{"formula": "(10-10)-oriented hexagonal BiInO2 surface", "sg": "P6_3/mmc", "case": "14.5 Å thick layer", "xc": "HSE06", "remark": "doubtful: it includes the strain energy of another functional's geometry", "E_surf [J/m^2]": 0.60}
{"formula": "SnGe4Si", "sg": "Pm", "case": "Sb substituting for Sn (next to 3 Ge and 1 Si), 1 in 4", "xc": "PET-MAD-S 1.6 (machine-learned potential)", "substitutional energy [eV]": 0.36}
{"formula": "Sr2ZnNP", "sg": "P21/m", "xc": "PBEsol", "heat of formation [eV atom⁻¹]": -0.86}
{"formula": "orthorhombic ordered Li2BaAs0.5P1.5", "sg": "Amm2", "xc": "PET-OMAD-S (machine-learned potential)", "bulk modulus B [GPa]": 43}